Simulation summary

When a cobalt interstitial in wurtzite gallium(III) nitride (charge +1, spin 1, about C3v symmetry, nucleus: Ga with 4 N at 1.94 to 1.97 Å, 3.98 Å from the atom with the most spin, mean of 3 alike) is calculated with DD-PBE0 on HSE06 geometries, the e²qQ/h for ⁶⁹Ga is 8.14 MHz and the Voronoi spin population of the atom is 0.005 electrons.